Simulation summary

## α-cristobalite SiO$_2$(101) slab bearing 4.9 NH$_2$ per square nanometer of surface, band of the wag of NH2 bonded to Si (mixed with the Si-N stretch of NH2 bonded to Si; 2 modes per cell) at the reacting site after the step N-H* + HfCl4 → N-HfCl3* + HCl, 1.6 nm² cell
r2SCAN+rVV10 results
remark: not checked against measurements; one of several forms of this termination; the product may have lower forms; less sure, as it couples to atoms that were held
per-cell infrared absorption intensity for light polarized normal to the surface: 12 km/mol

## interstitial O in a-InGaZnO$_4$ at a reduced density of 5.24 g/cm³, mean over sites, Fermi level at the conduction band minimum, against ½O2
HSE06 (relaxed in HSE06) results
remark: a learned potential made the glass; not checked against measurements, and a related check on crystals missed
ΔE$_f$ (charge 0): 0.92 eV
ΔE$_f$ (charge -1): 0.17 eV
ΔE$_f$ (charge -2): -1.26 eV

## BHOC(CH$_3$)(CHC(CH$_3$)(O))* → acac* + BH* on Ru(10-15), acac: acetylacetonate
harmonic transition-state theory on optB88-vdW//rev-vdW-DF2 results
remark: the same calculation in rev-vdW-DF2 missed its lab check on barriers
log₁₀ of the forward rate constant k$_f$ (s⁻¹) at 200 °C: 6.8
log₁₀ of the forward rate constant k$_f$ (s⁻¹) at 300 °C: 8.0
log₁₀ of the forward rate constant k$_f$ (s⁻¹) at 400 °C: 8.8
log10 of the reverse rate coefficient in s⁻¹ per surface site at 300 °C, for unit coverages of the reacting species: 6.3

## monoclinic HfO2 (space group P21/c), F on O's site next to N on O's site, charge -1, spin 1/2, on the O site with 4 Hf at a mean 2.20 Å and the O site with 3 Hf at a mean 2.08 Å, about C1 symmetry, nucleus: Hf with 6 O at 2.07 to 2.28 Å and 1 F at 2.17 Å, with the most spin
PBEsol on HSE06 geometries results
remark: hardly checked against measurements for such a metal; the orbital term is left out, and may be large; the isotropic part lacks core polarization
isotropic component of the ¹⁷⁷Hf hyperfine tensor: 3.97 MHz
axial part (A∥ − A$_{iso}$)/2 of the ¹⁷⁷Hf hyperfine tensor: 6.60 MHz

## bcc Mo Σ23 asymmetric GB (40.5°, (5 -14 3)/(-5 -13 6)) with an interstitial C atom, site ranked 52 of 82 from the most stable by a learned potential, 0.66 solute atoms per nm²
LAK + Landauer transport results
remark: the same calculation in r2SCAN missed its lab check on pure metals' clean boundaries
excess specific resistance relative to the clean boundary: 0.055 fΩ m²
AR: 1.03 fΩ m²
average reflection probability R for electrons incident from the (5 -14 3) grain: 55.1 %
average reflection probability R for electrons incident from the (-5 -13 6) grain: 54.3 %
G/A (Landauer): 0.5311 ×10¹⁵ S/m²